Simulation summary

DFT (PBEsol) gives GaAl3P2NAs (Pm) a max. Γ phonon freq. (computed cell) of 607.4 cm-1 and a ΔH_mix relative to GaAl3N3As (Pm) and GaAl3P3As (Pm) of 100.0 meV atom⁻¹. r2SCAN+D3(BJ) gives cubic MgCdAl4O8 (#216) a max. Γ phonon freq. (computed cell) of 845.3 cm-1 and a ΔH_mix relative to CdAl2O4 (Fd-3m) and MgAl2O4 (Fd-3m) of 17.13 meV atom⁻¹. r2SCAN meta-GGA gives monoclinic Pb3SnSe2S2 (#12) a max. Γ phonon freq. (computed cell) of 196.4 cm-1 and a ΔH_mix relative to Pb3SnS4 (C2/m) and Pb3SnSe4 (C2/m) of 7.180 meV atom⁻¹. r2SCAN meta-GGA predicts that monoclinic Na2SnZrSeS3 (#6) has a max. Γ phonon freq. (computed cell) of 284.4 cm-1 and a ΔH_mix relative to Na2SnZrSe4 (P2/m) and Na2SnZrS4 (P2/m) of 5.314 meV atom⁻¹. HSE06 hybrid DFT predicts that triclinic Si3GeO8 (#1) has a max. Γ phonon freq. (computed cell) of 1192 cm-1 and a ΔH_mix relative to GeO2 (Ama2) and SiO2 (Ama2) of 5.829 meV atom⁻¹. r2SCAN meta-GGA gives tetragonal CdSe (#136) a max. Γ phonon freq. (computed cell) of 191.5 cm-1. PET-OMAD-S (machine-learned potential) gives monoclinic Sc2SiGe (#6) a max. Γ phonon freq. (computed cell) of 353.9 cm-1 and a ΔH_mix relative to ScSi (Cmcm) and ScGe (Cmcm) of 7.657 meV atom⁻¹. DFT (PBEsol) gives FrTlI2 (R-3m) a max. Γ phonon freq. (computed cell) of 67.69 cm-1. DFT (PBEsol) gives HfZrO4 (Pc) a max. Γ phonon freq. (computed cell) of 746.2 cm-1 and a ΔH_mix relative to HfO2 (P21/c) and ZrO2 (P21/c) of 0.459 meV atom⁻¹. MACE-MPA-0 (machine-learned potential) gives PtAu2Al (I4/mcm) a max. Γ phonon freq. (computed cell) of 270.0 cm-1. PET-OMAD-S (machine-learned potential) predicts that monoclinic PbCd2SeS2 (#8) has a max. Γ phonon freq. (computed cell) of 283.6 cm-1. r2SCAN+D3(BJ) predicts that cubic BeZn3Se4 (#215) has a max. Γ phonon freq. (computed cell) of 459.0 cm-1 and a ΔH_mix relative to ZnSe (F-43m) and BeSe (F-43m) of 16.38 meV atom⁻¹. PET-MAD-S 1.6 (machine-learned potential) gives AuNa3 (I4/mmm) a max. Γ phonon freq. (computed cell) of 205.6 cm-1. r2SCAN meta-GGA gives cubic Cd4Se3S (#215) a max. Γ phonon freq. (computed cell) of 254.7 cm-1 and a ΔH_mix relative to CdS (F-43m) and CdSe (F-43m) of 4.052 meV atom⁻¹. AM05 predicts that K2C4N4IBr (C2/m) has a max. Γ phonon freq. (computed cell) of 2110 cm-1. HSE06 hybrid DFT predicts that trigonal Mg2CoO3 (#164) has a max. Γ phonon freq. (computed cell) of 644.4 cm-1 and a largest on-site spin moment of 2.694 μ_B. optB88-vdW gives Sb (C2/m) a max. Γ phonon freq. (computed cell) of 157.6 cm-1. DFT (PBEsol) gives rocksalt InN a max. Γ phonon freq. (computed cell) of 478.7 cm-1, a VRH Poisson's ratio of 0.256, a polycrystalline longitudinal elastic wave velocity vl of 6.109 km s⁻¹, a transverse acoustic velocity vT in polycrystalline form of 3.501 km s⁻¹ and a ΘD (elastic) of 497.9 K. Measurements on InN (P63mc) find a Debye temperature of 660 K (calorimetric, fit over narrow temperature range, heat capacity Debye fit). LC-ωPBE gives monoclinic MgVO2 (#12) (+2% axial strain along [100] at fixed cross-section) a max. Γ phonon freq. (computed cell) of 571.8 cm-1, a largest on-site spin moment of 2.398 μ_B, a strain energy of 3.661 meV atom⁻¹ and a σ (uniaxial, tension positive) of 5.971 GPa. PET-MAD-S 1.6+D3(BJ) (machine-learned potential) gives MgAlBF8 (Cm) a max. Γ phonon freq. (computed cell) of 1154 cm-1 and a ΔH_mix relative to MgB2F8 (C2/m) and MgAl2F8 (C2/m) of 11.04 meV atom⁻¹. MACE-MPA-0 (machine-learned potential) gives monoclinic Sc2Pt2Zn (#12) a max. Γ phonon freq. (computed cell) of 250.7 cm-1. rVV10 predicts that ZnGa2S4 (C2/m) (on the lattice of NiGa2S4) has a max. Γ phonon freq. (computed cell) of 445.2 cm-1. r2SCAN meta-GGA predicts that monoclinic LiCu2VSe3S (#8) has a max. Γ phonon freq. (computed cell) of 453.7 cm-1 and a ΔH_mix relative to LiCu2VSe4 (P-42m) and LiCu2VS4 (P-42m) of -1.885 meV atom⁻¹. DFT (PBEsol) gives monoclinic B2AsP (#8) a max. Γ phonon freq. (computed cell) of 768.0 cm-1 and a ΔH_mix relative to BAs (P63mc) and BP (P63mc) of 14.42 meV atom⁻¹.